First-principles data

r2SCAN gives neutral V_W (site 1 of 3) in ordered Ta₀.₅Nb₀.₅W₃ (space group Cmmm, orthorhombic) (32-atom cell, from the pure elements) a defect formation energy of 3.77 eV.